* gas-phase reaction CH2I2 → CH2I + I: CCSD(T)//PBE0-D3(BJ) ΔH<sub>diss</sub>(298 K) of the bond 211.3 kJ/mol
* wurtzite Al0.83Sc0.17N with La on 12.5% of the cation sites, stress-free, one quasi-random Al34Sc8La6N48 cell, lowest unconstrained path found for polarization reversal in 48 formula units: r2SCAN+rVV10 (remark: not checked against measurements) switching barrier E<sub>b</sub> 24.2 meV per formula unit
* bare Ru(0001), reaction Ru(tmm)(CO)3 → Ru(tmm)(CO)2* + CO* (Ru(tmm)(CO)3 = tricarbonyl(trimethylenemethane)ruthenium) at a full inhibitor layer of methanesulfonic acid (bound by MeSO3H → CH3SO3* + ½ H2; 5.7 per nm²), 1.57 nm² cell, gas at 10 Pa: transition-state theory on optB88-vdW//r2SCAN+rVV10 (remark: not checked against measurements; a structure isn't fully relaxed; an inhibitor lifts off the surface, over an unknown barrier; from a constrained structure, not a true saddle; includes a rearrangement of the surface; the inhibitors move aside, over an unknown barrier; with estimated vibrations) log10 k<sub>fwd</sub> (k<sub>fwd</sub> in s⁻¹, adsorbed reactant) at 250 °C -31.4
* 4H-SiC [P63mc], B on C's site next to B on Si's site, 4H polytype, charge -1, spin 1/2, on the hexagonal site of Si and the quasi-cubic site of C, about Cs symmetry, nucleus: C with 1 B at 1.70 Å and 3 Si at 1.89 to 1.91 Å, 2.94 Å from the atom with the most spin: PBEsol on HSE06 geometries carbon-13 contact hyperfine coupling 7.28 MHz, dipolar part of the ¹³C hyperfine interaction, (A∥ − A<sub>iso</sub>)/2 4.62 MHz, net spin within the atom's Voronoi cell 0.044 electrons
* theta-Al<sub>2</sub>O<sub>3</sub> (100) slab model (space group C2/m, 5 cation layers, no substrate), indices based on a 11.8 × 2.9 × 5.6 Å unit cell, bare surfaces: r2SCAN+rVV10 (remark: not checked against measurements) specific surface energy (mean of both faces) 1.34 J m⁻², energy relative to the bulk α (corundum, R-3c) phase 350.0 meV per cation, energy of the crystal that it was cut from relative to the bulk α (corundum, R-3c) phase 76.9 meV per cation, absolute vacuum-level difference between the two surfaces 2.62 eV
* SiO<sub>2</sub> film on the Si(001) substrate in model 3, Si atom (bonded to 1 N at 1.82 Å and 3 Si at 2.37 to 2.42 Å; bonded to the added N; 2.0 Å into the Si from the interface) at a Si dangling bond (backed by three Si, a centre of the Pb family) with N in place of the Si (charge 0; 1.1 Å into the Si from the interface) in a stack: HSE06 ΔSCF (remark: atoms' shifts narrowly missed their lab check; one small model of the interface; the frozen core made Si's shifts 12% too large in test molecules) ΔBE (Si 2p, same atom, with defect minus without) 0.98 eV
* Cu2O [Pn-3m], N on O's site, charge -1, atom: Cu with 1 N at 1.81 Å and 1 O at 1.87 Å, 1.8 Å from the defect: HSE06 ΔSCF on r2SCAN geometries (remark: such values missed their lab check, which had only other elements) Cu 2p binding energy shift with respect to the pristine bulk -0.78 eV
* removal of NH₃ from gaseous Mo(CO)₂(NH₃) to leave Mo(CO)₂: PBE0-D3(BJ)//ωB97X-D3(BJ) (remark: not checked against measurements; a ground state's spin is unsure) bond dissociation energy (BDE) at 0 K 1.23 eV
* amorphous InGaZnO4 of low density (5.53 g/cm³), Ga atom (bonded to 4 O at 1.81 to 1.86 Å), defect-free, quenched sample 6: HSE06 on r2SCAN geometries (remark: such values missed their lab check; a learned potential made the glass) ⁷¹Ga C_Q 7.8 MHz
* gaseous AlCl2(thf), name: dichloro(tetrahydrofuran)aluminium: ωB97M-V//ωB97X-D3(BJ) (remark: not checked against measurements) adiabatic EA with the anion optimized to a complex of weakly interacting fragments 1.64 eV
* HCl on the bare (001) surface of anatase TiO<sub>2</sub>, coverage 0.78 per nm², reacted: split into Cl (on Ti) and H (on O), 1 Cl-H bond opened: rev-vdW-DF2//r2SCAN+rVV10 (remark: not checked against measurements; the real surface's reconstruction is left out; other products may be lower) adsorption energy with surface reaction, referenced to the gas-phase molecule (exothermic negative) -2.04 eV
* interstitial Ca solute atom in hydrogen-containing amorphous silicon nitride (SiN:H, 20% H), ensemble mean over amorphous models, lowest-energy site in each: PBEsol on r2SCAN geometries (remark: not checked against measurements; the glass is a bond-switching model; the guest binds to a flaw of the glass in some cells; a charge between them is left out, as it didn't stay on the guest) (2+/0) thermodynamic transition level above the valence band edge 1.55 eV
* Ru-adsorbed RuAl(110) surface in the CsCl structure, 1 Ru atom per cell, periodic surface cell of 101 Å²: LAK + Boltzmann transport (remark: the same calculation in r2SCAN missed its lab check on pure metals) diffusivity of surface scattering, 1 - p (0 if perfectly specular) 0.658, surface-scattering contribution to the resistivity–thickness product per surface, thick-film limit, averaged over current directions 7.21 μΩ cm nm, resistivity increase due to surface scattering times film thickness, per surface, for thick films carrying current along [001] 3.61 μΩ cm nm, resistivity increase due to surface scattering times film thickness, per surface, for thick films carrying current along [1-10] 10.81 μΩ cm nm, non-specular (diffuse) scattering cross section per defect 25.2 Å², defect-induced increase in the resistivity-thickness product, scaled to a defect density of 1 nm⁻² 2.76 μΩ cm nm
* single Mo adatom on the Cu(100) surface whose outermost layer is one-quarter Pt: DFT-PBEsol (remark: the same calculation in r2SCAN+rVV10 missed its lab check on metal adatoms; functionals disagree on its spin; the added element's arrangement is assumed) E<sub>ad</sub>, free-atom reference (negative for exothermic adsorption) -3.618 eV
* H_i in a-In-Ga-Zn-O (In:Ga:Zn = 1:3:2): DFT-HSE06 (remark: a learned potential made the glass; probably too shallow; leaves out levels buried in the valence band) standard deviation over sites of the occupied Kohn-Sham level of H, charge -1 0.20 eV
* perovskite SrTiO3 with 3 Ba for Sr in 4 formula units, lowest arrangement found, (001) film at 0% biaxial strain, space group Pm, pseudocubic axes a ≤ b, single domain at 0 K and fixed strain: r2SCAN+rVV10 with PBEsol's Born charges and ε∞ (remark: this method missed its lab check; functionals disagree over twofold along one direction; for one orientation of the dopants; the cell is polar, so this may be a frozen ferroelectric's response; omits the quantum motion that keeps real SrTiO3 non-polar) lowest principal value of the static dielectric constant κ 40.1, middle eigenvalue of the static dielectric tensor 84.2, largest principal static dielectric constant 86.6